DFT results

Task: estimate the r2SCAN+rVV10 result for a surface In atom (bonded to 3 O and 3 F; 1.9 Å below the surface's top heavy atom; one of 3 alike) of fluorinated bixbyite In2O3(111) at a coverage of 10.1 F atoms nm⁻² (remark: one of several forms of this termination).
Answer: shortest In–O bond 2.06 Å, largest bonded In–O distance 2.13 Å, shortest In–F bond 2.16 Å and largest bonded In–F distance 2.26 Å

Q: What does r2SCAN+rVV10 give for a surface In atom (bonded to 4 O, and to C of the adsorbate; 1.3 Å below the adsorbate-free surface's top heavy atom) beside intact adsorbed MgCp2 on InGaZnO4 (amorphous, 6.9 surface OH per nm²) (at a coverage of 0.86/nm²) (remark: one small patch, and a learned potential made the glass; the surface is metastable, as it has a lower form; partly dissociated, with a bond stretched by over 18%; a bond of the surface opens)?
A: The shortest In–O bond is 2.05 Å, the largest bonded In–O distance is 2.22 Å and the r(In_surf–C_ads) is 2.31 Å.